DFT results

Q: What does PBE give for MgZn4S5 (R3m) (+1.5% biaxial strain in the (0001) plane)?
A: The energy relative to the unstrained cell is 3.484 meV/atom and the mean in-plane stress, positive in tension is 1.915 GPa.

Q: What does PBEsol give for W2MoSi6 (C222) (+1.5% uniaxial strain along [100])?
A: The energy relative to the unstrained cell is 3.533 meV/atom and the uniaxial stress, positive in tension is 5.682 GPa.

Q: What does PET-MAD-S 1.6 (machine-learned potential) give for TlCl (thallium chloride) (Fm-3m) (+2.25% shear strain between [110] and [001])?
A: The energy relative to the unstrained cell is 0.118 meV/atom and the shear stress is 0.047 GPa.

Q: What does PET-OMat-S (machine-learned potential) give for ZrTi3O8 (Immm) (+2% biaxial strain in the (001) plane, other dimensions held)?
A: The energy relative to the unstrained cell is 15.74 meV/atom and the mean in-plane stress, positive in tension is 10.65 GPa.

Task: estimate the PBE result for ScInN2 (R-3m) (+3% biaxial strain in the (10-10) plane, other dimensions held).
Answer: energy relative to the unstrained cell 27.62 meV/atom and mean in-plane stress, positive in tension 11.07 GPa

Task: estimate the r2SCAN result for an isolated sheet of TiSn2S3Se3 (-1% uniaxial strain along a shortest lattice vector).
Answer: energy relative to the unstrained cell 0.824 meV/atom and uniaxial stress, positive in tension -0.615 N/m

Task: estimate the SevenNet-l3i5 (machine-learned potential) result for MgZn2O3 (P3m1) (+0.75% biaxial strain in the (0001) plane).
Answer: energy relative to the unstrained cell 0.846 meV/atom and mean in-plane stress, positive in tension 1.451 GPa

Task: estimate the PET-MAD-S 1.6 (machine-learned potential) result for ScVMo2 (P2/m) (-1.5% biaxial strain in the (010) plane).
Answer: energy relative to the unstrained cell 4.952 meV/atom and mean in-plane stress, positive in tension -3.345 GPa

Task: estimate the rev-vdW-DF2 result for PbGePBr (Pmn21) (+2% biaxial strain in the (010) plane).
Answer: energy relative to the unstrained cell 4.713 meV/atom and mean in-plane stress, positive in tension 1.411 GPa

Q: What does LDA give for HfZr3C2N2 (Cm) (-4.5% biaxial strain in the (001) plane)?
A: The energy relative to the unstrained cell is 100.9 meV/atom and the mean in-plane stress, positive in tension is -31.81 GPa.

Q: What does PET-OMat-S (machine-learned potential) give for Fe3PtNi2 (C2/m) (+3% biaxial strain in the (001) plane, other dimensions held)?
A: The energy relative to the unstrained cell is 25.38 meV/atom and the mean in-plane stress, positive in tension is 10.61 GPa.

Q: What does MACE-MPA-0 (machine-learned potential) give for AlN (aluminum nitride) (Fm-3m) (+1.2% shear strain between [001] and [110])?
A: The energy relative to the unstrained cell is 1.089 meV/atom and the shear stress is 3.518 GPa.

Q: What does PBEsol give for Heusler MgNi2In (+0.75% biaxial strain in the (001) plane) (remark: doubtful: it includes the strain energy of another functional's geometry)?
A: The energy relative to the unstrained cell is 1.577 meV/atom.

Q: What does PET-OMAD-S (machine-learned potential) give for Sr2N (strontium subnitride) (R-3m) (-0.5% uniaxial strain along [0001])?
A: The energy relative to the unstrained cell is 0.028 meV/atom and the uniaxial stress, positive in tension is -0.041 GPa.

Q: What does GFN1-xTB (tight binding) give for W3MoS2Se6 (P3m1) (-1% uniaxial strain along [1-100])?
A: The energy relative to the unstrained cell is 0.998 meV/atom and the uniaxial stress, positive in tension is -1.752 GPa.

Task: estimate the PBE result for rock-salt lanthanum arsenide (Fm-3m) (-1.5% biaxial strain in the (110) plane, other dimensions held).
Answer: energy relative to the unstrained cell 7.131 meV/atom and mean in-plane stress, positive in tension -2.506 GPa

Task: estimate the LDA result for Cd2PI (R3m) (+3% uniaxial strain along [1-100], other dimensions held).
Answer: energy relative to the unstrained cell 6.477 meV/atom and uniaxial stress, positive in tension 2.279 GPa

Task: estimate the PBEsol result for SrTiO3 (strontium titanate) (Imma) (-1% uniaxial strain along [100]).
Answer: energy relative to the unstrained cell 1.167 meV/atom and uniaxial stress, positive in tension -2.864 GPa

Q: What does PBE give for SnSiGe2 (I-42d) (+2% uniaxial strain along [001])?
A: The energy relative to the unstrained cell is 2.374 meV/atom and the uniaxial stress, positive in tension is 1.523 GPa.

Task: estimate the Tersoff (force field) result for Ge3Si5 (Cm) (+2% uniaxial strain along [100]).
Answer: energy relative to the unstrained cell 4.174 meV/atom and uniaxial stress, positive in tension 3.160 GPa

Task: estimate the GFN1-xTB (tight binding) result for SnSi3 (R3m) (+1.5% biaxial strain in the (0001) plane, other dimensions held).
Answer: energy relative to the unstrained cell 4.868 meV/atom and mean in-plane stress, positive in tension 2.039 GPa

Q: What does RPBE give for WS2 (tungsten disulfide) (P63/mmc) (+2% uniaxial strain along [11-20]) (remark: doubtful: it includes the strain energy of another functional's geometry)?
A: The energy relative to the unstrained cell is -4.412 meV/atom.

Task: estimate the PBE result for CsKBr2 (P-3m1) (+1.5% biaxial strain in the (0001) plane).
Answer: energy relative to the unstrained cell 1.262 meV/atom and mean in-plane stress, positive in tension 0.305 GPa

Task: estimate the revPBE result for AgCu2Au (P3m1) (-1.2% biaxial strain in the (10-10) plane) (remark: doubtful).
Answer: energy relative to the unstrained cell 2.038 meV/atom